Ba3TlBr [P2_1/m] was studied in r²SCAN+rVV10, where its total spin moment (SOC included) equals 0.50 μB per formula unit. Ba4IrIn [C2/c] was studied in r2SCAN, where its total spin moment (SOC included) equals 0.10 μB per formula unit.